Computed values

Compound	Space group	Case	Functional	Result
MgCoGe2O6	P-1	at 600 K	r²SCAN+U	phonon frequency below which 50% of the heat is carried 72 1/cm; phonon frequency below which 90% of the heat is carried 194 1/cm
LiCuO₂	C2/m	evaluated at temperature T = 300 K	r²SCAN	lattice thermal conductivity κL of an individual 100 nm crystallite along the a axis 4.5 W/(m·K); intragranular κ_lat along the b axis (grain size 100 nm) 28 W/(m·K); single-grain lattice thermal conductivity κl (c axis, 100 nm grain) 5.2 W/(m·K)